Simulation summary

cubic CdTe (space group F-43m), antiphase boundary on (110), after in-plane rigid-body translation from the ideal structure, free electron concentration 10×10²⁰ cm⁻³ by DFT (r2SCAN) => dilatation normal to the fault plane 0.191 angstrom
the midpoint of the slip by 1/3[1-100] on (0001) in a random hcp Ru0.917Ti0.083 alloy, without segregation by DFT (r2SCAN) (remark: rough) => dilatation normal to the fault 0.09 angstrom
cubic GaP (space group F-43m), antiphase boundary on (110), after in-plane rigid-body translation from the ideal configuration by DFT (r2SCAN) => dilatation normal to the fault plane 0.02 angstrom
cubic Al (space group Fm-3m), coherent twin boundary on (111) by DFT (r2SCAN) (remark: rough) => dilatation normal to the fault plane 0.02 angstrom